Calculated properties

* cubic Au6Cs2LiSc (Fm-3m): r2SCAN+rVV10 ΔEf -0.1 eV per atom
* Ag2NdO4 (I41/a): DFT (PBE) (remark: 4f moments left out) magnetization M 0.1 μ_B/atom
* fcc palladium hydride: DFT (PBE) ΔEf -0.1 eV per atom
* orthorhombic Mn2O4Pb (Ama2): r2SCAN+U+rVV10 magnetization M 0.0 μ_B/atom
* orthorhombic AlHgLaTe4 (I222): DFT (r2SCAN) magnetization M 0.0 μ_B/atom
* rhombohedral K4O12Sb3V (R-3m): DFT (r2SCAN) density 4.53 g/cm3, decomposition energy (negative if stable) 85 meV atom⁻¹, cohesive energy (E_coh) 4.38 eV per atom
* trigonal AuKLu2O4 (P-3m1): DFT (r2SCAN) high-frequency dielectric constant ε∞ (r2SCAN) 4.44
* tetragonal CuF4Fe2O2 (P42/mnm): r2SCAN+rVV10 volume 11 Å³/atom
* LuSnSbO6 (P312): DFT (r2SCAN) ΔEf -2.3 eV per atom
* cubic ScTe2 (Pa-3): DFT (PBE) volume 30 Å³/atom
* orthorhombic CdSeO3·H2O (Ama2): r2SCAN+D4 calculated Eg^dir 4.71 eV
* monoclinic mercury(II) molybdate (C2/c): DFT (r2SCAN) density 7.24 g/cm3, decomposition energy (negative if stable) -63 meV atom⁻¹, cohesive energy (E_coh) 4.49 eV per atom